Simulation summary

According to DFT-HSE06, CuScCl4 (space group I41/a) has a calculated lowest direct bandgap of 2.78 eV. At the DFT-HSE06 level, Li4Mg2CS2 (space group P-3m1) shows a calculated lowest direct bandgap of 2.54 eV. At the DFT-HSE06 level, TlPbSCl (space group P-1) shows a calculated lowest direct bandgap of 1.92 eV. At the r²SCAN+D4 level, PNCl2 (phosphonitrilic chloride) (space group Pnma) shows a calculated lowest direct bandgap of 4.87 eV.